DFT results

1. tetragonal strontium titanate [#140]: DFT-r2SCAN (remark: has imaginary modes) lowest phonon frequency ω$_{min}$ (imaginary shown as negative) -86 cm^-1, upper limit of the phonon spectrum 836 cm^-1
2. Sc$_6$Ru$_7$Ga$_{16}$ [#225]: DFT-r2SCAN (remark: has imaginary modes) lowest phonon frequency ω$_{min}$ (imaginary shown as negative) -14 cm^-1, upper limit of the phonon spectrum 281 cm^-1
3. HfSnMoO6 [P42nm, no. 102]: DFT-r2SCAN (remark: has imaginary modes) lowest phonon frequency ω$_{min}$ (imaginary shown as negative) -430 cm^-1, upper limit of the phonon spectrum 770 cm^-1
4. Ag$_5$VS$_4$F$_2$ [#38]: DFT-r2SCAN (remark: has imaginary modes) lowest phonon frequency ω$_{min}$ (imaginary shown as negative) -9 cm^-1, upper limit of the phonon spectrum 478 cm^-1, highest LO phonon frequency at Γ 478 cm^-1
5. Ba2AlNbS6 [R-3m, no. 166]: DFT-r2SCAN (remark: has imaginary modes) lowest phonon frequency ω$_{min}$ (imaginary shown as negative) -62 cm^-1, upper limit of the phonon spectrum 439 cm^-1
6. AlTi$_3$N$_4$ [#221]: DFT-r2SCAN (remark: has imaginary modes) lowest phonon frequency ω$_{min}$ (imaginary shown as negative) -66 cm^-1, upper limit of the phonon spectrum 658 cm^-1
7. BaFe(AsO$_4$)$_2$ [#12]: r²SCAN+U (remark: has imaginary modes) lowest phonon frequency ω$_{min}$ (imaginary shown as negative) -78 cm^-1, upper limit of the phonon spectrum 893 cm^-1, highest LO phonon frequency at Γ 893 cm^-1
8. SrNiPdO4 [Imma]: r²SCAN+U (remark: has imaginary modes) lowest phonon frequency ω$_{min}$ (imaginary shown as negative) -86 cm^-1, upper limit of the phonon spectrum 662 cm^-1, highest LO phonon frequency at Γ 662 cm^-1
9. hematophanite-type Pb$_4$Fe$_3$O$_8$Br: r²SCAN+U (remark: has imaginary modes) lowest phonon frequency ω$_{min}$ (imaginary shown as negative) -187 cm^-1, upper limit of the phonon spectrum 727 cm^-1
10. Ba$_3$Ta$_2$O$_8$ [#166]: DFT-r2SCAN (remark: has imaginary modes) lowest phonon frequency ω$_{min}$ (imaginary shown as negative) -47 cm^-1, upper limit of the phonon spectrum 886 cm^-1, highest LO phonon frequency at Γ 886 cm^-1
11. AgAsSe$_2$ [#166]: DFT-r2SCAN (remark: has imaginary modes) lowest phonon frequency ω$_{min}$ (imaginary shown as negative) -95 cm^-1
12. SrAg2ScF8 [P-1]: DFT-r2SCAN (remark: has imaginary modes) lowest phonon frequency ω$_{min}$ (imaginary shown as negative) -108 cm^-1
13. potassium dititanate [#12]: DFT-r2SCAN (remark: has imaginary modes) lowest phonon frequency ω$_{min}$ (imaginary shown as negative) -30 cm^-1, upper limit of the phonon spectrum 936 cm^-1, highest LO phonon frequency at Γ 936 cm^-1
14. cubic lanthanum aluminate: DFT-r2SCAN (remark: has imaginary modes) lowest phonon frequency ω$_{min}$ (imaginary shown as negative) -106 cm^-1, upper limit of the phonon spectrum 787 cm^-1, highest LO phonon frequency at Γ 741 cm^-1
15. SrAu2SiS4 [I222]: r²SCAN+rVV10 (remark: has imaginary modes) lowest phonon frequency ω$_{min}$ (imaginary shown as negative) -13 cm^-1, upper limit of the phonon spectrum 522 cm^-1, highest LO phonon frequency at Γ 519 cm^-1
16. (ClO2)GeF5 [C2221]: r²SCAN+rVV10 (remark: has imaginary modes) lowest phonon frequency ω$_{min}$ (imaginary shown as negative) -38 cm^-1, upper limit of the phonon spectrum 1370 cm^-1, highest LO phonon frequency at Γ 1370 cm^-1
17. BaFe2S3 [Pm]: DFT-r2SCAN (remark: has imaginary modes) lowest phonon frequency ω$_{min}$ (imaginary shown as negative) -14 cm^-1, upper limit of the phonon spectrum 401 cm^-1, highest LO phonon frequency at Γ 398 cm^-1
18. K3NdSi2O7 [P63/mcm, no. 193]: DFT-r2SCAN (remark: has imaginary modes) lowest phonon frequency ω$_{min}$ (imaginary shown as negative) -30 cm^-1, upper limit of the phonon spectrum 1052 cm^-1
19. RbSn2Cl5 [I4/mcm]: r²SCAN+rVV10 (remark: has imaginary modes) lowest phonon frequency ω$_{min}$ (imaginary shown as negative) -19 cm^-1, upper limit of the phonon spectrum 264 cm^-1, highest LO phonon frequency at Γ 264 cm^-1
20. Lu$_2$MoO$_6$ [#142]: DFT-r2SCAN (remark: has imaginary modes) lowest phonon frequency ω$_{min}$ (imaginary shown as negative) -19 cm^-1, upper limit of the phonon spectrum 911 cm^-1
21. CsPHSe$_3$ [#12]: r²SCAN+rVV10 (remark: has imaginary modes) lowest phonon frequency ω$_{min}$ (imaginary shown as negative) -468 cm^-1, upper limit of the phonon spectrum 1066 cm^-1, highest LO phonon frequency at Γ 1066 cm^-1
22. Ag$_2$SeF$_6$ [#12]: DFT-r2SCAN (remark: has imaginary modes) lowest phonon frequency ω$_{min}$ (imaginary shown as negative) -175 cm^-1, upper limit of the phonon spectrum 520 cm^-1
23. Mg$_3$In$_2$S$_6$ [#156]: r²SCAN+rVV10 (remark: has imaginary modes) lowest phonon frequency ω$_{min}$ (imaginary shown as negative) -50 cm^-1, upper limit of the phonon spectrum 427 cm^-1, highest LO phonon frequency at Γ 427 cm^-1
24. MnSeF [#156]: r²SCAN+rVV10 (remark: has imaginary modes) lowest phonon frequency ω$_{min}$ (imaginary shown as negative) -18 cm^-1, upper limit of the phonon spectrum 319 cm^-1